crystal, system, method, remark, result
gaseous GeMe2(SiH3)⁻, "singlet, anion of: dimethyl(silyl)germanium", ωB97X-D3(BJ), -, Ge–C distance (center to ligand) 2.042 angstrom; interatomic distance d(Ge-Si) 2.420 angstrom; C–Ge–C angle 96 deg; carbon–germanium–silicon angle 94 deg
"tetragonal (P42/nmc) ZrO2 with Al on 6.25% of the cation sites, compensating vacancies on 1.56% of the O sites and uncompensated vacancies on 1.56% of the O sites", "stress-free, one quasi-random Zr30Al2O62 cell", r²SCAN+rVV10, not checked against measurements, K_VRH 185 GPa; Hill-averaged shear modulus 65 GPa